Simulation summary

We ran DFT-r2SCAN on NaCu3F7 (C2/c) and found that its minimum Cu–F interatomic distance is 1.86 angstrom and its minimum Na–F interatomic distance is 2.34 angstrom. When InNi4La2Sb3 (No. 115) is calculated with DFT-r2SCAN, the ρ is 8.21 g/cc. When RhCoLa2O6 (No. 12) is calculated with r2SCAN+U, the Co quadrupolar coupling constant C_Q (absolute value) is 105 MHz, the highest zero-field quadrupole resonance frequency of the Co nuclei is 22.4 MHz, the electric field gradient V_zz at Rh is -15.3 ×10²¹ V/m² and the asymmetry parameter of the electric field gradient at Rh is 0.00. When PuFeLi2O6 (No. 146) is calculated with r2SCAN+U shifted to the HSE06 gap, the refractive index n (λ → ∞) is 2.53, the high-frequency dielectric constant ε_∞ is 6.40, the 589 nm refractive index is 2.83, the Δn(λ → ∞) is 0.043, the birefringence value (Δn) at λ = 589 nm is 0.075 and the lowest photon energy with direct absorption coefficient α_dir ≥ 1 μm⁻¹ is 2.48 eV.